Relaxed structures from a DFT study of these cases:
- an N dangling bond (backed by three Ga) with Se in place of the N near the interface of Si3N4 on the polar faces of Al0.25Ga0.75N
- an N dangling bond (backed by three Ga) near the interface of Si3N4 on the polar faces of Al0.25Ga0.75N

They can include metastable forms and reference structures, such as a clean host or a free molecule. Learned potentials proposed many of the starting structures, and made any amorphous part.

A periodic cell (Al20Ga55H20N145SeSi50, charge +4), relaxed in r2SCAN:
291
Lattice="11.4786 0 0 -0.4415 11.4701 0 -0.3003 -0.2072 23.7841" pbc="T T T"
H 7.296 10.72 0.03
Se 8.216 7.657 0.152
N 10.188 1.228 0.489
N 0.065 6.644 0.492
N 9.177 4.418 0.652
N 6.019 5.042 0.724
N 6.96 2.055 0.757
N 3.807 2.74 0.823
N 0.733 3.549 0.827
N 2.06 8.943 0.835
N 10.584 9.796 0.808
N 4.272 11.119 0.798
N 3.081 5.825 0.921
N 5.111 8.111 0.903
N 1.629 0.481 0.952
N 7.439 10.608 1.022
Ga 8.728 2.482 1.257
Ga 10.327 7.959 1.307
Al 0.388 1.729 1.379
Ga 5.626 3.211 1.403
Ga 10.95 4.903 1.393
Ga 7.735 5.328 1.449
Al 4.731 6.317 1.446
Ga 1.795 7.084 1.37
Al 0.841 10.264 1.443
Al 9.249 11.036 1.369
Ga 6.466 0.399 1.475
Ga 3.343 0.945 1.47
Ga 2.556 4.12 1.454
Ga 6.754 8.894 1.525
Ga 3.801 9.393 1.532
N 8.771 2.55 3.247
N 10.092 7.884 3.222
N 0.344 1.792 3.28
N 5.643 3.364 3.349
N 10.951 4.882 3.295
N 7.801 5.596 3.305
N 0.849 10.124 3.333
N 9.217 10.976 3.256
N 6.498 0.259 3.394
N 3.471 0.998 3.399
N 2.562 4.097 3.393
N 4.798 6.369 3.354
N 1.719 7.15 3.354
N 6.916 8.674 3.389
N 3.868 9.367 3.437
Al 3.02 5.864 3.939
Ga 8.312 7.404 3.914
Ga 10.538 9.696 3.944
Ga 1.669 0.49 3.958
Ga 10.088 1.285 3.967
Ga 6.978 2.064 3.963
Ga 3.884 2.796 4.007
Ga 0.796 3.554 3.977
Ga 9.204 4.318 3.951
Al 6.047 5.099 3.976
Ga -0.046 6.638 3.985
Al 5.185 8.116 4.014
Al 2.114 8.893 4.018
Ga 7.441 10.495 3.987
Ga 4.317 11.187 4.066
N 6.097 5.077 5.847
N 8.323 7.395 5.85
N 1.682 0.491 5.912
N 10.087 1.262 5.904
N 6.976 1.993 5.913
N 3.884 2.784 5.939
N 0.766 3.575 5.922
N 9.238 4.335 5.884
N 2.986 5.875 5.851
N -0.045 6.59 5.925
N 5.183 8.161 5.883
N 2.149 8.879 5.907
N 10.526 9.678 5.878
N 7.41 10.485 5.92
N 4.354 11.161 6.002
Al 6.535 0.243 6.543
Ga 8.751 2.532 6.522
Ga 5.658 3.294 6.544
Ga 2.558 4.083 6.536
Al 10.972 4.832 6.521
Ga 7.864 5.597 6.484
Ga 4.763 6.353 6.521
Al 1.708 7.123 6.5
Ga 10.095 7.9 6.522
Ga 6.968 8.669 6.498
Al 3.882 9.393 6.533
Ga 9.203 10.946 6.546
Ga 3.442 0.997 6.583
Ga 0.375 1.77 6.576
Ga 0.821 10.173 6.566
N 6.533 0.234 8.441
N 10.985 4.812 8.415
N 7.824 5.579 8.418
N 1.718 7.114 8.387
N 6.943 8.641 8.437
N 3.918 9.347 8.42
N 3.419 1.024 8.544
N 0.415 1.722 8.543
N 8.754 2.525 8.458
N 5.626 3.306 8.498
N 2.606 4.028 8.495
N 4.822 6.336 8.476
N 10.097 7.929 8.461
N 0.843 10.214 8.536
N 9.211 10.936 8.491
Ga 9.193 4.334 9.023
Al 6.106 5.055 9.042
Ga -0.049 6.623 9.022
Ga 8.31 7.38 9.011
Al 5.221 8.109 9.027
Ga 10.084 1.256 9.111
Ga 6.978 2.016 9.088
Al 3.895 2.779 9.107
Ga 0.834 3.539 9.134
Ga 3.017 5.836 9.088
Ga 2.149 8.875 9.112
Ga 7.429 10.422 9.072
Ga 4.307 11.151 9.062
Al 1.716 0.476 9.181
Ga 10.553 9.709 9.182
N 6.133 5.016 10.941
N -0.021 6.655 10.949
N 8.344 7.394 10.924
N 5.215 8.097 10.921
N 3.907 2.779 11.022
N 9.19 4.324 10.95
N 2.972 5.851 11.05
N 7.441 10.414 11.033
N 4.265 11.058 11.012
N 1.702 0.474 11.128
N 10.073 1.307 11.059
N 7.039 1.985 11.063
N 0.82 3.511 11.144
N 2.18 8.814 11.084
N 10.56 9.765 11.209
Ga 10.96 4.88 11.513
Ga 4.793 6.284 11.542
Ga 6.481 0.165 11.561
Al 8.785 2.586 11.571
Ga 5.686 3.244 11.617
Ga 7.865 5.633 11.563
Ga 10.097 7.914 11.59
Ga 6.986 8.61 11.558
Al 3.928 9.273 11.6
Ga 3.501 0.979 11.691
Al 0.349 1.724 11.664
Al 1.666 7.079 11.661
Ga 9.134 11.034 11.742
Ga 2.605 4.069 11.759
Ga 0.94 10.123 11.848
H 0.22 1.532 13.248
H 3.92 1.176 13.32
N 6.114 -0.045 13.397
N 8.92 2.946 13.384
N 10.777 5.2 13.446
N 8.065 5.784 13.495
N 5.022 6.101 13.46
N 9.985 7.803 13.493
N 6.974 8.297 13.458
N 1.4 7.124 13.551
N 4.054 8.679 13.564
N 5.593 3.139 13.727
N 2.988 4.282 13.687
N 9.022 -0.015 13.798
N 1.562 9.799 13.816
H 6.574 3.355 13.944
H -0.036 4.525 13.851
Si 9.135 4.561 13.931
Si 8.384 7.429 14.013
Si 5.49 7.631 14.047
H 4.253 9.615 13.958
Si -0.22 6.823 14.113
Si 4.62 4.635 14.228
H 0.448 2.657 14.274
Si 2.385 8.326 14.31
H 9.327 10.962 14.338
Si 5.549 1.298 14.368
Si 8.824 1.705 14.545
Si 6.963 11.152 14.477
N 0.546 3.391 14.994
N 7.229 1.354 15.102
Si 2.148 3.92 15.144
Si 0.876 10.573 15.104
N 1.513 0.781 15.358
N 10.654 10.627 15.531
N 9.193 4.323 15.602
N 4.645 0.446 15.747
N 3.335 2.746 15.711
N 8.462 7.857 15.723
N 10.078 1.829 15.758
N 5.69 7.64 15.762
N 6.582 10.165 15.799
N -0.379 6.785 15.867
Si 10.603 3.45 16.014
N 4.741 4.81 15.958
N 2.809 8.025 16.013
Si -0.125 0.792 16.117
Si 3.018 1.147 16.102
H 9.052 5.127 16.198
N 1.965 5.262 16.262
Si 7.031 8.578 16.311
Si 9.808 7.574 16.746
N 1.271 10 16.746
Si 4.562 3.321 16.837
Si 4.374 7.908 16.756
Si 5.27 10.86 16.777
H 6.428 2.017 16.925
Si 0.493 5.746 17.005
Si 3.465 5.373 17.065
Si -0.377 10.185 17.149
N 4.225 9.568 17.366
N 11.081 4.194 17.456
Si 2.494 9.154 17.46
N 5.685 2.301 17.571
H 6.82 5.995 17.622
N 2.578 1.318 17.755
N 10.297 8.899 17.8
N -0.14 0.304 17.856
N 9.406 6.423 17.943
N 3.504 3.969 18.046
N 4.074 6.681 17.961
N 7.059 8.748 18.031
N 6.832 0.077 18.073
H 1.872 0.659 18.065
N 0.606 6.747 18.439
H 8.747 2.118 18.527
Si 7.926 5.932 18.587
Si 2.694 2.682 18.777
Si 7.375 10.332 18.779
Si 10.072 3.861 18.891
Si 5.876 1.238 19.036
N 9.654 2.186 18.984
N 8.364 4.391 19.175
Si 10.575 6.497 19.224
N 2.122 8.831 19.197
Si 10.367 0.668 19.273
N 8.987 10.658 19.374
Si 10.108 9.284 19.49
Si 6.498 8.08 19.574
Si 4.276 6.232 19.677
N 1.356 2.99 19.837
Si 1.617 7.244 19.782
N 4.989 -0.171 19.856
N 3.911 2.197 19.879
N 10.957 4.952 19.911
N 5.428 4.855 20
N 2.569 5.827 20.11
N 7.471 6.776 20.061
N 4.895 7.888 20.149
N 6.428 2.433 20.236
N 9.864 7.763 20.185
Si 7.119 4.007 20.274
N 6.742 9.657 20.253
N 2.142 0.288 20.354
Si 1.702 10.034 20.441
Si 1.153 4.623 20.453
N -0.038 9.855 20.465
Si 3.779 0.679 20.646
Si 4.909 3.317 20.591
Si 4.719 9.649 20.702
Si 1.129 1.561 20.914
N 10.987 0.903 21.006
H -0.393 10.685 20.961
Si 8.689 7.167 21.241
N 0.707 7.34 21.381
H 0.175 8.211 21.357
N 3.098 9.831 21.573
Si 7.157 10.049 21.862
N 7.336 4.312 22.016
N 8.376 0.171 22.086
N 9.584 5.938 22.148
N 4.474 3.621 22.227
N 0.796 4.795 22.165
N 4.06 0.924 22.322
H 5.43 6.132 22.345
N 8.055 8.462 22.31
N 5.477 10.074 22.309
H 7.585 0.743 22.422
Si 9.822 1.22 22.393
N 1.655 2.259 22.403
N 10.097 3 22.367
Si -0.123 6.212 22.468
Si 8.95 4.343 22.659
Si 5.727 4.742 22.744
Si 3.997 10.816 22.841
Si 3.403 2.396 22.892
Si 0.368 3.33 22.891
H 1.857 8.73 23.6
H 10.329 9.618 23.57
H 4.827 7.969 23.666

A periodic cell (Al20Ga55H20N145SeSi50), relaxed in r2SCAN:
291
Lattice="11.4786 0 0 -0.4415 11.4701 0 -0.3003 -0.2072 23.7841" pbc="T T T"
H 7.236 10.368 0.012
Se 8.177 7.371 0.352
N 10.187 1.195 0.465
N 0.079 6.611 0.53
N 9.181 4.356 0.682
N 6.967 2.002 0.791
N 3.811 2.707 0.832
N 0.747 3.518 0.833
N 6.032 4.979 0.789
N 2.073 8.904 0.841
N 10.565 9.718 0.817
N 4.287 11.084 0.776
N 1.626 0.43 0.944
N 5.123 8.062 0.936
N 3.093 5.791 0.954
N 7.43 10.482 1
Ga 8.738 2.467 1.231
Al 0.389 1.682 1.35
Ga 10.262 7.883 1.322
Al 9.228 10.973 1.312
Ga 6.503 0.313 1.429
Ga 3.345 0.899 1.435
Ga 5.643 3.171 1.415
Ga 10.945 4.86 1.397
Ga 1.801 7.043 1.378
Al 0.822 10.213 1.413
Ga 2.564 4.087 1.459
Ga 7.78 5.4 1.507
Al 4.744 6.262 1.466
Ga 3.823 9.359 1.51
Ga 6.815 8.752 1.579
N 9.207 10.935 3.233
N 0.341 1.754 3.27
N 8.775 2.505 3.253
N 10.952 4.84 3.312
N 10.091 7.839 3.269
N 0.841 10.078 3.324
N 6.505 0.209 3.378
N 3.473 0.953 3.385
N 5.639 3.314 3.374
N 2.561 4.051 3.409
N 7.804 5.514 3.408
N 4.808 6.325 3.388
N 1.721 7.112 3.376
N 3.868 9.327 3.434
N 6.912 8.627 3.465
Ga 1.667 0.447 3.922
Ga 10.084 1.238 3.945
Ga 6.983 2.014 3.941
Al 3.024 5.824 3.932
Ga 8.308 7.338 3.939
Ga 10.527 9.652 3.928
Ga 3.882 2.748 4.001
Ga 0.792 3.513 3.97
Ga 9.201 4.266 3.969
Al 6.057 5.045 4
Ga -0.047 6.6 3.992
Al 5.182 8.076 4.029
Al 2.112 8.857 4.006
Ga 7.44 10.448 3.983
Ga 4.324 11.147 4.045
N 1.679 0.457 5.895
N 10.085 1.223 5.897
N 6.976 1.955 5.911
N 3.88 2.746 5.94
N 0.763 3.54 5.924
N 9.244 4.293 5.913
N 6.088 5.038 5.877
N 2.982 5.84 5.856
N -0.046 6.554 5.941
N 8.321 7.358 5.886
N 5.173 8.127 5.903
N 2.147 8.85 5.905
N 10.521 9.647 5.878
N 7.409 10.455 5.928
N 4.355 11.128 5.994
Al 6.533 0.211 6.541
Ga 8.75 2.493 6.523
Ga 5.655 3.252 6.546
Ga 2.556 4.047 6.532
Al 10.973 4.797 6.529
Ga 7.862 5.557 6.494
Ga 4.757 6.317 6.53
Al 1.706 7.092 6.497
Ga 10.095 7.869 6.527
Ga 6.965 8.638 6.501
Al 3.877 9.365 6.533
Ga 9.2 10.913 6.548
Ga 3.438 0.96 6.573
Ga 0.373 1.734 6.564
Ga 0.815 10.143 6.554
N 6.528 0.212 8.442
N 10.986 4.787 8.422
N 7.82 5.552 8.43
N 1.717 7.093 8.384
N 6.938 8.621 8.445
N 3.913 9.326 8.419
N 3.412 0.997 8.533
N 0.41 1.697 8.533
N 8.75 2.498 8.461
N 5.623 3.279 8.5
N 2.603 4.003 8.49
N 4.818 6.313 8.484
N 10.097 7.907 8.469
N 0.836 10.188 8.525
N 9.205 10.911 8.496
Ga 9.192 4.31 9.031
Ga -0.048 6.6 9.029
Ga 8.307 7.356 9.017
Al 5.215 8.088 9.033
Ga 10.081 1.231 9.116
Ga 6.974 1.994 9.1
Al 3.89 2.753 9.11
Ga 0.834 3.513 9.14
Al 6.101 5.03 9.054
Ga 3.012 5.812 9.096
Ga 2.145 8.854 9.118
Ga 7.421 10.403 9.087
Ga 4.301 11.131 9.073
Al 1.709 0.449 9.176
Ga 10.55 9.688 9.193
N 6.126 4.998 10.946
N -0.02 6.64 10.95
N 8.341 7.377 10.924
N 5.209 8.086 10.918
N 3.899 2.76 11.007
N 9.19 4.311 10.953
N 2.962 5.839 11.04
N 7.428 10.408 11.046
N 4.259 11.046 11.012
N 1.682 0.45 11.099
N 10.065 1.292 11.058
N 7.037 1.978 11.068
N 0.815 3.492 11.138
N 2.177 8.803 11.082
N 10.555 9.751 11.21
Ga 10.963 4.865 11.529
Ga 6.463 0.164 11.593
Al 8.784 2.577 11.582
Ga 5.667 3.226 11.634
Ga 7.857 5.618 11.587
Ga 4.781 6.271 11.558
Ga 10.096 7.897 11.604
Ga 6.982 8.594 11.565
Al 3.926 9.265 11.611
Ga 3.471 0.965 11.718
Al 0.348 1.703 11.66
Al 1.668 7.068 11.678
Ga 2.603 4.055 11.786
Ga 9.128 11.022 11.761
Ga 0.941 10.113 11.873
H 0.222 1.504 13.237
H 3.715 1.119 13.293
N 6.099 0.008 13.424
N 8.945 2.945 13.386
N 10.794 5.2 13.453
N 8.076 5.769 13.501
N 5.011 6.112 13.453
N 1.397 7.148 13.548
N 9.995 7.816 13.495
N 6.984 8.283 13.451
N 4.061 8.693 13.557
N 5.583 3.141 13.726
N 2.962 4.274 13.654
N 9.029 -0.007 13.801
N 1.578 9.827 13.813
H 6.557 3.392 13.937
H -0.014 4.534 13.871
Si 9.149 4.565 13.938
Si 8.399 7.415 14.009
Si 5.494 7.619 14.045
H 4.263 9.627 13.952
Si -0.21 6.84 14.116
Si 4.564 4.657 14.21
H 0.452 2.651 14.288
Si 2.387 8.34 14.317
H 9.329 10.969 14.354
Si 5.616 1.344 14.45
Si 6.964 11.181 14.484
Si 8.847 1.72 14.565
N 0.56 3.389 14.997
N 7.27 1.383 15.144
Si 2.183 3.896 15.116
Si 0.903 10.603 15.107
N 1.536 0.806 15.369
N 10.678 10.651 15.528
N 9.207 4.319 15.605
N 3.381 2.739 15.704
N 8.472 7.854 15.715
N 4.668 0.466 15.767
N 10.105 1.836 15.764
N 5.696 7.655 15.755
N 6.597 10.175 15.788
N 4.722 4.838 15.941
N -0.374 6.792 15.866
Si 10.625 3.458 16.023
N 2.814 8.045 16.006
Si -0.089 0.81 16.131
Si 3.034 1.177 16.137
H 9.049 5.111 16.215
N 1.966 5.253 16.237
Si 7.044 8.587 16.297
Si 4.379 7.93 16.748
N 1.291 10.022 16.747
Si 4.551 3.348 16.833
Si 9.815 7.586 16.751
Si 5.276 10.866 16.776
H 6.441 2.074 16.926
Si 0.518 5.751 16.994
Si 3.455 5.396 17.051
Si -0.361 10.201 17.15
N 4.252 9.578 17.382
N 11.089 4.209 17.461
Si 2.515 9.167 17.45
N 5.712 2.376 17.578
H 6.822 6.064 17.741
N 2.609 1.346 17.785
N 10.306 8.919 17.792
N -0.128 0.323 17.855
N 9.415 6.428 17.94
N 6.856 0.129 18.022
N 3.505 4.005 18.05
N 4.067 6.702 17.951
N 7.096 8.769 18.008
H 2.042 0.614 18.186
N 0.638 6.746 18.427
H 8.748 2.149 18.509
Si 7.953 6.009 18.682
Si 7.38 10.369 18.719
Si 2.688 2.727 18.785
Si 10.082 3.888 18.905
Si 5.921 1.285 19.007
N 9.653 2.211 18.968
N 8.379 4.442 19.224
Si 10.603 6.5 19.208
N 2.122 8.85 19.188
Si 10.369 0.689 19.264
N 8.986 10.68 19.334
Si 10.119 9.299 19.503
Si 6.522 8.14 19.579
Si 4.295 6.282 19.674
N 4.99 -0.059 19.809
N 1.321 3.019 19.819
Si 1.629 7.267 19.788
N 10.971 4.971 19.918
N 3.836 2.3 19.966
N 5.444 4.91 20.023
N 2.588 5.857 20.124
N 7.534 6.898 20.132
N 4.913 7.927 20.125
N 6.415 2.482 20.233
N 9.961 7.755 20.151
N 6.638 9.778 20.16
Si 7.125 4.049 20.308
N 2.157 0.318 20.363
Si 1.732 10.063 20.434
Si 1.158 4.647 20.46
N -0.014 9.895 20.451
Si 3.788 0.744 20.649
Si 4.906 3.375 20.608
Si 4.803 9.746 20.656
Si 1.137 1.591 20.902
N 10.994 0.943 20.987
H -0.376 10.698 20.977
Si 8.76 7.426 21.316
N 0.748 7.371 21.417
H 0.195 8.228 21.375
N 3.158 9.877 21.531
Si 7.309 10.168 21.73
N 8.354 0.366 21.965
N 7.354 4.322 22.05
N 8.409 8.932 22.025
H 7.541 0.932 22.23
N 0.818 4.819 22.176
N 9.611 6.013 22.169
N 4.084 0.942 22.329
N 4.506 3.64 22.263
N 5.562 10.16 22.261
Si 9.812 1.28 22.353
N 1.672 2.284 22.393
N 10.127 3.048 22.369
H 5.446 6.124 22.421
Si -0.12 6.231 22.482
Si 8.973 4.411 22.682
Si 5.757 4.737 22.813
Si 4.066 10.827 22.807
Si 3.422 2.407 22.893
Si 0.385 3.35 22.89
H 1.861 8.678 23.604
H 10.188 9.484 23.576
H 4.881 7.909 23.7

A periodic cell (Al20Ga55H20N145SeSi50, charge +2), relaxed in HSE06:
291
Lattice="11.4786 0 0 -0.4415 11.4701 0 -0.3003 -0.2072 23.7841" pbc="T T T"
H 7.314 10.723 0.03
Se 8.221 7.673 0.132
N 10.191 1.23 0.489
N 0.065 6.645 0.486
N 9.18 4.42 0.65
N 6.024 5.045 0.723
N 6.965 2.058 0.78
N 3.807 2.74 0.818
N 0.738 3.549 0.822
N 2.059 8.945 0.844
N 10.587 9.798 0.817
N 4.279 11.113 0.789
N 3.087 5.829 0.922
N 5.116 8.113 0.909
N 1.63 0.476 0.95
N 7.444 10.609 1.021
Ga 8.738 2.48 1.254
Ga 10.335 7.96 1.303
Al 0.4 1.724 1.376
Ga 5.622 3.216 1.396
Ga 2.563 4.128 1.448
Ga 10.956 4.903 1.384
Al 4.727 6.314 1.448
Ga 1.803 7.079 1.364
Al 9.253 11.04 1.373
Ga 6.467 0.396 1.47
Ga 3.342 0.943 1.457
Ga 7.734 5.313 1.451
Ga 6.756 8.897 1.523
Ga 3.801 9.394 1.53
Al 0.844 10.272 1.455
N 8.775 2.551 3.246
N 10.089 7.882 3.219
N 0.343 1.794 3.279
N 5.644 3.366 3.345
N 10.951 4.884 3.288
N 7.805 5.595 3.303
N 0.849 10.12 3.341
N 9.217 10.976 3.259
N 6.498 0.257 3.391
N 3.477 0.997 3.391
N 2.561 4.093 3.39
N 4.804 6.37 3.357
N 1.716 7.15 3.353
N 6.919 8.674 3.387
N 3.87 9.367 3.436
Ga 1.674 0.492 3.949
Al 3.02 5.863 3.93
Ga 8.311 7.402 3.917
Ga 10.538 9.692 3.946
Ga 10.091 1.286 3.967
Ga 6.978 2.064 3.957
Ga 3.884 2.797 4.004
Ga 0.796 3.557 3.973
Ga 9.208 4.318 3.952
Al 6.049 5.098 3.978
Ga -0.045 6.637 3.985
Al 5.185 8.116 4.015
Al 2.116 8.887 4.019
Ga 7.439 10.495 3.989
Ga 4.318 11.187 4.066
N 6.098 5.076 5.846
N 2.986 5.873 5.843
N 1.681 0.49 5.903
N 10.085 1.259 5.902
N 6.975 1.992 5.907
N 3.883 2.782 5.932
N 0.763 3.575 5.916
N 9.237 4.334 5.883
N -0.048 6.589 5.922
N 8.321 7.394 5.85
N 5.184 8.159 5.881
N 2.15 8.877 5.905
N 10.523 9.675 5.878
N 7.409 10.483 5.919
N 4.354 11.159 5.998
Al 6.534 0.242 6.547
Ga 8.749 2.53 6.526
Ga 5.656 3.291 6.546
Ga 2.557 4.081 6.535
Al 10.972 4.83 6.525
Ga 7.862 5.596 6.491
Ga 4.761 6.351 6.522
Al 1.708 7.12 6.5
Ga 10.094 7.898 6.53
Ga 6.966 8.669 6.506
Al 3.884 9.39 6.535
Ga 3.441 0.996 6.585
Ga 0.374 1.769 6.575
Ga 0.82 10.172 6.565
Ga 9.2 10.944 6.554
N 6.531 0.234 8.44
N 10.982 4.809 8.413
N 7.821 5.576 8.419
N 1.716 7.111 8.381
N 6.941 8.641 8.44
N 3.917 9.344 8.417
N 3.416 1.02 8.534
N 0.41 1.72 8.532
N 8.75 2.523 8.456
N 5.624 3.304 8.492
N 2.603 4.026 8.484
N 4.819 6.334 8.47
N 10.093 7.926 8.463
N 0.837 10.208 8.525
N 9.204 10.932 8.494
Ga 9.19 4.331 9.033
Ga -0.05 6.62 9.029
Ga 8.306 7.376 9.025
Al 5.218 8.106 9.036
Ga 10.08 1.253 9.116
Ga 6.973 2.016 9.1
Al 3.891 2.776 9.113
Ga 0.835 3.535 9.139
Al 6.101 5.052 9.055
Ga 3.014 5.832 9.097
Ga 2.148 8.872 9.117
Ga 7.42 10.424 9.091
Ga 4.304 11.149 9.076
Al 1.711 0.471 9.179
Ga 10.55 9.708 9.197
N 6.126 5.009 10.944
N -0.025 6.651 10.948
N 8.338 7.388 10.928
N 5.21 8.092 10.921
N 3.9 2.774 11.007
N 9.189 4.321 10.953
N 2.963 5.849 11.04
N 7.428 10.416 11.048
N 4.262 11.055 11.011
N 1.685 0.461 11.099
N 10.064 1.302 11.053
N 7.034 1.986 11.064
N 0.816 3.506 11.13
N 2.175 8.813 11.078
N 10.553 9.761 11.21
Ga 10.963 4.873 11.525
Ga 6.463 0.171 11.597
Al 8.781 2.584 11.579
Ga 5.668 3.235 11.632
Ga 7.856 5.626 11.587
Ga 4.78 6.276 11.563
Ga 10.094 7.908 11.609
Ga 6.98 8.603 11.573
Al 3.924 9.27 11.608
Ga 3.476 0.975 11.712
Al 0.349 1.717 11.652
Al 1.665 7.077 11.674
Ga 2.603 4.065 11.785
Ga 9.127 11.034 11.757
Ga 0.94 10.123 11.865
H 0.227 1.51 13.229
H 3.736 1.127 13.298
N 6.1 0.005 13.43
N 8.937 2.939 13.387
N 10.795 5.192 13.452
N 8.076 5.764 13.501
N 5.014 6.094 13.46
N 1.391 7.144 13.548
N 9.988 7.809 13.501
N 6.978 8.276 13.461
N 4.056 8.677 13.561
N 5.582 3.128 13.733
N 2.963 4.265 13.662
N 9.02 -0.004 13.808
N 1.576 9.819 13.813
H 6.553 3.377 13.946
H -0.015 4.528 13.867
Si 9.151 4.558 13.928
Si 8.393 7.404 14.008
Si 5.488 7.605 14.043
H 4.261 9.61 13.952
Si -0.216 6.831 14.106
Si 4.564 4.638 14.214
H 0.458 2.642 14.29
Si 2.383 8.333 14.311
H 9.319 10.973 14.354
Si 5.61 1.337 14.45
Si 6.959 11.179 14.493
Si 8.839 1.716 14.566
N 0.565 3.376 15.002
Si 2.185 3.885 15.12
Si 0.899 10.589 15.104
N 7.262 1.375 15.159
N 1.528 0.79 15.374
N 10.674 10.636 15.53
N 9.213 4.308 15.596
N 3.379 2.722 15.711
N 8.462 7.843 15.723
N 4.667 0.453 15.776
N 10.103 1.826 15.767
N 5.69 7.642 15.759
N 6.597 10.172 15.805
N -0.382 6.775 15.863
Si 10.627 3.446 16.009
N 4.718 4.812 15.952
N 2.807 8.033 16.011
Si -0.093 0.796 16.123
Si 3.031 1.158 16.133
H 9.069 5.108 16.194
N 1.958 5.234 16.256
Si 7.032 8.579 16.293
Si 9.812 7.567 16.736
Si 4.371 7.915 16.744
N 1.283 10.009 16.748
Si 4.55 3.318 16.838
Si 5.271 10.848 16.781
H 6.426 2.023 16.938
Si 0.5 5.736 16.989
Si 3.453 5.368 17.051
Si -0.364 10.183 17.14
Si 2.514 9.153 17.435
N 4.245 9.558 17.387
N 11.078 4.197 17.458
N 5.698 2.327 17.591
H 6.815 6.001 17.629
N 2.591 1.319 17.78
N 10.305 8.896 17.79
N -0.141 0.294 17.859
N 9.408 6.42 17.941
N 4.064 6.68 17.953
N 7.072 8.748 18.024
N 6.841 0.08 18.077
N 3.512 3.982 18.066
H 1.989 0.602 18.154
N 0.608 6.74 18.429
H 8.769 2.117 18.507
Si 7.931 5.935 18.584
Si 2.692 2.692 18.776
Si 7.379 10.331 18.766
Si 10.078 3.867 18.884
Si 5.894 1.25 19.023
N 9.661 2.189 18.989
N 8.363 4.394 19.178
Si 10.581 6.497 19.212
N 2.124 8.831 19.189
Si 10.374 0.666 19.265
N 8.989 10.655 19.374
Si 10.115 9.285 19.472
Si 6.496 8.08 19.555
Si 4.267 6.234 19.655
N 1.337 2.997 19.829
Si 1.617 7.245 19.762
N 4.998 -0.144 19.858
N 3.868 2.225 19.928
N 10.949 4.958 19.914
N 5.429 4.868 20.024
N 2.565 5.833 20.113
N 7.473 6.78 20.057
N 4.897 7.892 20.138
N 6.415 2.445 20.243
N 9.867 7.766 20.176
N 6.736 9.657 20.242
Si 7.108 4.02 20.269
N 2.142 0.286 20.368
Si 1.146 4.63 20.442
Si 1.71 10.032 20.427
N -0.033 9.854 20.456
Si 3.779 0.69 20.649
Si 4.904 3.324 20.596
Si 4.731 9.665 20.679
Si 1.136 1.571 20.904
H -0.385 10.684 20.949
N 10.992 0.905 21.009
Si 8.692 7.167 21.225
H 0.16 8.205 21.328
N 0.697 7.339 21.366
N 3.114 9.842 21.559
Si 7.162 10.042 21.847
N 7.341 4.316 22.015
N 8.391 0.157 22.094
N 9.58 5.945 22.149
N 4.486 3.625 22.24
N 0.791 4.798 22.159
N 4.062 0.925 22.328
N 8.056 8.456 22.308
N 5.488 10.078 22.299
H 7.593 0.738 22.385
Si 9.834 1.219 22.387
N 1.661 2.27 22.396
N 10.098 2.999 22.375
H 5.443 6.144 22.355
Si -0.129 6.212 22.451
Si 8.952 4.348 22.655
Si 5.733 4.748 22.736
Si 4.005 10.816 22.825
Si 3.406 2.4 22.883
Si 0.372 3.332 22.884
H 1.847 8.743 23.61
H 10.341 9.63 23.583
H 4.828 7.962 23.674
